DFT results

PBEsol+SOC + Landauer transport predicts that the C40 TaSi2(0001) / 4 atomic planes of hcp Ru(0001) / C40 TaSi2(0001) junction (ordered bottom → top, 1:3:1 lateral supercell, strained ≤1.3%, close-packed directions in parallel) (remark: the same calculation in r2SCAN missed its lab check on sharp joins of pure metals; an idealized interface; a lower structure may exist) has an areal resistance of 4.55 fΩ m², a ⟨R⟩, average electron reflection probability of 60.5 % and an area-normalized Landauer conductance of 0.1329 ×10¹⁵ S/m².
LAK + Landauer transport gives the Σ83 (735)[11-2] symmetric tilt grain boundary in bcc W (remark: the same calculation in r2SCAN missed its lab check) an areal resistance of 1.59 fΩ m², a ⟨R⟩, average electron reflection probability of 53.6 % and an area-normalized Landauer conductance of 0.3367 ×10¹⁵ S/m².
LAK + Landauer transport gives the I2 stacking fault on (0 0 0 1) with displacement vector 1/3[1 0 -1 0] in hcp Ru (remark: the same calculation in r2SCAN missed its lab check) an areal resistance of 0.235 fΩ m², a ⟨R⟩, average electron reflection probability of 28.4 % and an area-normalized Landauer conductance of 1.206 ×10¹⁵ S/m².
r2SCAN + Landauer transport predicts that the CSL Σ=3 asymmetric tilt boundary in fcc Al, with (441) of one grain facing (225) of the other and a common [1-10] tilt axis (remark: this method missed its lab check) has an areal resistance of 0.241 fΩ m², an average electron reflection coefficient, incident from the (441) grain of 23.7 %, an average electron reflection coefficient, incident from the (225) grain of 26.8 % and an area-normalized Landauer conductance of 1.047 ×10¹⁵ S/m².
LAK + Landauer transport gives the CsCl-type NiAl(110) / Al-terminated θ-CuAl2(110) junction (listed bottom to top, 7:4 surface-cell match, strain ≤ 2.6%, close-packed rows parallel) (remark: the same calculation in r2SCAN missed its lab check on sharp joins of pure metals; an idealized interface; may not be converged; a lower structure may exist) an areal resistance of 0.988 fΩ m², a ⟨R⟩ for electrons incident from the bottom NiAl of 52.8 %, a ⟨R⟩ from the top CuAl2 side of 43.2 % and an area-normalized Landauer conductance of 0.4859 ×10¹⁵ S/m².
r2SCAN + Landauer transport gives the Σ33 (225)[1-10] symmetric tilt grain boundary in fcc Cu (remark: this method missed its lab check; may include another fault beside the boundary; a lower structure may exist; may depend on the cell's size; the boundary changed form in its last relaxation) an areal resistance of 0.102 fΩ m², a ⟨R⟩, average electron reflection probability of 10.4 % and an area-normalized Landauer conductance of 1.015 ×10¹⁵ S/m².
r2SCAN + Landauer transport predicts that the Ta-terminated rock-salt TaN(111) / L12 Al3Sc(111) junction (written bottom/top, 13:4 surface unit cells matched, mismatch strain up to 1.6%, each crystal twisted by 14° from the previous one (close-packed rows)) (remark: this method missed its lab check on sharp joins of pure metals; an idealized interface) has an areal resistance of 2.06 fΩ m², a ⟨R⟩ for electrons incident from the bottom TaN of 81.6 %, a ⟨R⟩ from the top Al3Sc side of 43.8 % and an area-normalized Landauer conductance of 0.3036 ×10¹⁵ S/m².
PBEsol + Landauer transport predicts that the Σ5 (310)[001] symmetric tilt grain boundary in L12 Al3Sc (remark: the same calculation in r2SCAN missed its lab check on pure metals' clean boundaries) has an areal resistance of 1.76 fΩ m², a ⟨R⟩, average electron reflection probability of 50.5 % and an area-normalized Landauer conductance of 0.2876 ×10¹⁵ S/m².
PBEsol+SOC + Landauer transport gives the bcc W(110) / 4 atomic planes of bcc Ta(110) / hcp Ru(0001) junction (written from the bottom layer up, lattice-matched with 5:5:6 surface cells, strains up to 2.7%, close-packed rows misoriented by 0° at the lower interface and 19° at the upper) (remark: the same calculation in r2SCAN missed its lab check on sharp joins of pure metals; an idealized interface) an areal resistance of 2.25 fΩ m², a mean probability of electron backscattering into the lower W for incidence from that side of 57.2 %, a mean electron reflectance for downward incidence from the upper Ru of 81.7 % and an area-normalized Landauer conductance of 0.3084 ×10¹⁵ S/m².
r2SCAN + Landauer transport gives the Mo/Ta3SiN2/Mo via interface, bcc (110) on both sides, with ≈10 Å of melt-quenched Ta3SiN2 (lowest total energy among 3 small samples, stack order bottom → top, close-packed rows aligned parallel) (remark: this method missed its lab check on sharp joins of pure metals; a learned potential made the glass) an areal resistance of 3.78 fΩ m², a ⟨R⟩, average electron reflection probability of 81.4 % and an area-normalized Landauer conductance of 0.2154 ×10¹⁵ S/m².
LAK + Landauer transport gives the Σ51 (551)[1-10] symmetric tilt grain boundary in rock-salt TiC (remark: the same calculation in r2SCAN missed its lab check on pure metals' clean boundaries) an areal resistance of 8.62 fΩ m², a ⟨R⟩, average electron reflection probability of 73.8 % and an area-normalized Landauer conductance of 0.08554 ×10¹⁵ S/m².
PBEsol + Landauer transport gives the fcc Cu(111) / Lu-terminated CrB-type LuSi(010) junction (listed bottom to top, 6:2 surface-cell match, strain ≤ 3%, close-packed rows parallel) (remark: the same calculation in r2SCAN missed its lab check on sharp joins of pure metals; an idealized interface) an areal resistance of 2.93 fΩ m², a mean probability of electron backscattering into the lower Cu for incidence from that side of 82.1 %, a ⟨R⟩ from the top LuSi side of 35.1 % and an area-normalized Landauer conductance of 0.1999 ×10¹⁵ S/m².
r2SCAN + Landauer transport gives the asymmetric 12.7° tilt grain boundary about [110], (-6 6 7)/(-7 7 5) in bcc Mo (remark: this method missed its lab check) an areal resistance of 0.511 fΩ m², an average electron reflection coefficient, incident from the (-6 6 7) grain of 37.9 %, an average electron reflection coefficient, incident from the (-7 7 5) grain of 38.5 % and an area-normalized Landauer conductance of 0.7475 ×10¹⁵ S/m².
r2SCAN + Landauer transport gives the Σ83 (992)[1-10] symmetric tilt grain boundary in bcc Ta (remark: this method missed its lab check; may depend on the cell's size) an areal resistance of 0.627 fΩ m², a ⟨R⟩, average electron reflection probability of 51.7 % and an area-normalized Landauer conductance of 0.8257 ×10¹⁵ S/m².
r2SCAN + Landauer transport predicts that the HCP Ru (0001)/rock-salt TaN (001) (4 atomic planes)/HCP Ru (0001) stack (written from the bottom layer up, lattice-matched with 15:10:15 surface cells, strains up to 1.8%, close-packed rows misoriented by 4° at the lower interface and 4° at the upper) (remark: this method missed its lab check on sharp joins of pure metals; an idealized interface) has an areal resistance of 5.79 fΩ m², a ⟨R⟩, average electron reflection probability of 90.7 % and an area-normalized Landauer conductance of 0.1566 ×10¹⁵ S/m².
r2SCAN + Landauer transport predicts that the CSL Σ=3 asymmetric tilt boundary in fcc Rh, with (7 7 -11) of one grain facing (-5 -5 13) of the other and a common [1-10] tilt axis (remark: this method missed its lab check) has an areal resistance of 0.420 fΩ m², an average electron reflection coefficient, incident from the (7 7 -11) grain of 48.3 %, an average electron reflection coefficient, incident from the (-5 -5 13) grain of 50.2 % and an area-normalized Landauer conductance of 1.170 ×10¹⁵ S/m².
PBEsol + Landauer transport predicts that the Σ3 (111)[1-10] symmetric tilt grain boundary in rock-salt TaC (remark: the same calculation in r2SCAN missed its lab check on pure metals' clean boundaries) has an areal resistance of 0.783 fΩ m², a ⟨R⟩, average electron reflection probability of 47.1 % and an area-normalized Landauer conductance of 0.6018 ×10¹⁵ S/m².
LAK + Landauer transport gives the Σ7 (41-50) twin boundary in WC-type MoP (remark: the same calculation in r2SCAN missed its lab check on pure metals' clean boundaries) an areal resistance of 3.47 fΩ m², a ⟨R⟩, average electron reflection probability of 66.9 % and an area-normalized Landauer conductance of 0.1929 ×10¹⁵ S/m².
PBEsol+SOC + Landauer transport predicts that the junction of face-centered cubic iridium (111) with PtSi(010) in the MnP structure (written bottom/top, 15:3 surface unit cells matched, mismatch strain up to 2.9%, each crystal twisted by 4° from the previous one (close-packed rows)) (remark: the same calculation in r2SCAN missed its lab check on sharp joins of pure metals; an idealized interface) has an areal resistance of 1.86 fΩ m², a mean probability of electron backscattering into the lower Ir for incidence from that side of 83.3 %, a ⟨R⟩ from the top PtSi side of 27.1 % and an area-normalized Landauer conductance of 0.2963 ×10¹⁵ S/m².
LAK + Landauer transport predicts that the Σ31 (7-32)[11-2] symmetric tilt grain boundary in rock-salt TiN (remark: the same calculation in r2SCAN missed its lab check on pure metals' clean boundaries) has an areal resistance of 1.71 fΩ m², a ⟨R⟩, average electron reflection probability of 68.0 % and an area-normalized Landauer conductance of 0.3988 ×10¹⁵ S/m².
PBEsol + Landauer transport gives the hcp Ru(0001) / D513 Pd2Al3(11-20) junction (listed bottom to top, 12:2 surface-cell match, strain ≤ 2.4%, close-packed rows parallel) (remark: the same calculation in r2SCAN missed its lab check on sharp joins of pure metals; an idealized interface) an areal resistance of 2.36 fΩ m², a mean probability of electron backscattering into the lower Ru for incidence from that side of 83.2 %, a ⟨R⟩ from the top Pd2Al3 side of 49.5 % and an area-normalized Landauer conductance of 0.2813 ×10¹⁵ S/m².
PBEsol + Landauer transport gives the fcc Cu(111) / Al-terminated θ-CuAl2(110) junction (listed from the bottom up, matched at 4:1 surface cells, strained by up to 2.7%, each crystal's close-packed rows turned from the last one's by 28°) (remark: the same calculation in r2SCAN missed its lab check on sharp joins of pure metals; an idealized interface; may not be converged) an areal resistance of 0.688 fΩ m², a mean probability of electron backscattering into the lower Cu for incidence from that side of 46.5 %, a ⟨R⟩ from the top CuAl2 side of 36.0 % and an area-normalized Landauer conductance of 0.5997 ×10¹⁵ S/m².
PBEsol + Landauer transport gives the hcp Ti(0001)/fcc Rh(111) interface (written bottom/top, 13:16 surface unit cells matched, mismatch strain up to 0.8%, each crystal twisted by 14° from the previous one (close-packed rows)) (remark: the same calculation in r2SCAN missed its lab check; an idealized interface; may not be converged) an areal resistance of 2.11 fΩ m², a mean probability of electron backscattering into the lower Ti for incidence from that side of 53.1 %, a mean electron reflectance for downward incidence from the upper Rh of 85.2 % and an area-normalized Landauer conductance of 0.3278 ×10¹⁵ S/m².
LAK + Landauer transport gives the hcp Ru(0001) / fcc Rh(111) junction (listed from the bottom up, strained by up to 0.3%, each crystal's close-packed rows turned from the last one's by 22°) (remark: the same calculation in r2SCAN missed its lab check; an idealized interface) an areal resistance of 0.570 fΩ m², a mean probability of electron backscattering into the lower Ru for incidence from that side of 45.9 %, a mean electron reflectance for downward incidence from the upper Rh of 58.7 % and an area-normalized Landauer conductance of 0.9177 ×10¹⁵ S/m².
LAK + Landauer transport gives the hcp Ru(0001) / 4 atomic planes of bcc Ta(110) / CsCl-type NiAl(110) junction (written from the bottom layer up, lattice-matched with 15:12:8 surface cells, strains up to 2.5%, close-packed rows misoriented by 4° at the lower interface and 4° at the upper) (remark: the same calculation in r2SCAN missed its lab check on sharp joins of pure metals; an idealized interface) an areal resistance of 2.20 fΩ m², a mean probability of electron backscattering into the lower Ru for incidence from that side of 80.4 %, a ⟨R⟩ from the top NiAl side of 67.3 % and an area-normalized Landauer conductance of 0.3356 ×10¹⁵ S/m².
r2SCAN + Landauer transport gives the Σ9 (114)[1-10] symmetric tilt grain boundary in fluorite CoSi2 (remark: this method missed its lab check on pure metals' clean boundaries) an areal resistance of 1.61 fΩ m², a ⟨R⟩, average electron reflection probability of 56.3 % and an area-normalized Landauer conductance of 0.3491 ×10¹⁵ S/m².
PBEsol + Landauer transport predicts that the fcc Cu(111) / 4 atomic planes of CsCl-type NiAl(110) / fcc Cu(111) junction (bottom-to-top order, 16:8:16 commensurate interface supercell (surface cells per layer), max. strain 3.3%, layer-to-layer twist of close-packed rows 10°, then 10°, top and bottom electrodes aligned) (remark: the same calculation in r2SCAN missed its lab check on sharp joins of pure metals; an idealized interface) has an areal resistance of 0.475 fΩ m², a ⟨R⟩, average electron reflection probability of 34.5 % and an area-normalized Landauer conductance of 0.7277 ×10¹⁵ S/m².
PBEsol + Landauer transport gives the hcp Ru(0001) / about 10 Å of melt-quenched TaN / fcc Cu(111) junction (the lowest in energy of 3 small samples, listed from the bottom up, matched at 12:13 surface cells, strained by up to 1.4%, each crystal's close-packed rows turned from the last one's by 16°) (remark: the same calculation in r2SCAN missed its lab check on sharp joins of pure metals; a learned potential made the glass) an areal resistance of 4.40 fΩ m², a mean probability of electron backscattering into the lower Ru for incidence from that side of 88.7 %, a mean electron reflectance for downward incidence from the upper Cu of 82.5 % and an area-normalized Landauer conductance of 0.1945 ×10¹⁵ S/m².
LAK + Landauer transport predicts that the bcc Mo(110) / 3 atomic planes of Ta-terminated rock-salt TaN(111) / bcc Mo(110) junction (listed from the bottom up, matched at 6:5:6 surface cells, strained by up to 0.9%, each crystal's close-packed rows turned from the last one's by 19° then 19°) (remark: the same calculation in r2SCAN missed its lab check on sharp joins of pure metals; an idealized interface) has an areal resistance of 1.73 fΩ m², a ⟨R⟩, average electron reflection probability of 65.8 % and an area-normalized Landauer conductance of 0.3802 ×10¹⁵ S/m².
LAK + Landauer transport predicts that the fcc Ir(111) / 6.9 Si atoms per nm² / fcc Ir(111) junction (listed from the bottom up, close-packed rows parallel, the two leads aligned) (remark: the same calculation in r2SCAN missed its lab check on sharp joins of pure metals; an idealized interface) has an areal resistance of 0.669 fΩ m², a ⟨R⟩, average electron reflection probability of 55.4 % and an area-normalized Landauer conductance of 0.8290 ×10¹⁵ S/m².
LDA + Landauer transport gives hcp Ti (22-43)[1-100] symmetric tilt boundary (remark: the same calculation in r2SCAN missed its lab check; its magnetic state is unsure) an areal resistance of 2.49 fΩ m², a ⟨R⟩, average electron reflection probability of 61.7 % and an area-normalized Landauer conductance of 0.2476 ×10¹⁵ S/m².
PBEsol+SOC + Landauer transport predicts that the N-terminated rock-salt TaN(111) / CsCl-type NiAl(110) junction (listed from the bottom up, matched at 11:8 surface cells, strained by up to 1.8%, each crystal's close-packed rows turned from the last one's by 8°) (remark: the same calculation in r2SCAN missed its lab check on sharp joins of pure metals; an idealized interface) has an areal resistance of 3.40 fΩ m², a ⟨R⟩ for electrons incident from the bottom TaN of 84.8 %, a ⟨R⟩ from the top NiAl side of 77.0 % and an area-normalized Landauer conductance of 0.2378 ×10¹⁵ S/m².